{"compound": "anatase TiO2", "space_group": "I41/amd", "system": "Ge on Ti's site, charge +1, spin 1/2, about Cs symmetry, nucleus: Ti with 6 O at 1.83 to 2.09 Å, 2.09 Å from the atom with the most spin", "method": "PBEsol on HSE06 geometries", "isotropic ⁴⁷Ti hyperfine coupling a [MHz]": 2.18, "axial ⁴⁷Ti hyperfine coupling b (A∥ = a + 2b) [MHz]": -0.12, "quadrupole coupling eQVzz/h of ⁴⁷Ti [MHz]": 19.7, "net spin on the atom (in its Voronoi cell) [electrons]": -0.019}